Formula, Symmetry, System, Theory, Average DOS within approximately ±0.2 eV of the Fermi level [states/eV per atom]
Hf3TiCN3, P4/mmm, constrained to the Hf3ZrCN3 lattice, HSE06, 0.274